gas-phase reaction e + SiFI2 → SiFI + I⁺ + 2e by PBE0-D3(BJ)//ωB97X-D3(BJ) (remark: not checked against measurements) → thermodynamic threshold energy at 0 K 11.99 eV
YAG (Y3Al5O12) [Ia-3d], Na on Al's site, on the 16a site with 6 O neighbours at a mean 1.92 Å by DFT-HSE06 (remark: a charge may not be stable; the host's gap may be too narrow) → E(0/2−) - E_VBM 1.30 eV, E_CBM - E(0/2−) 4.99 eV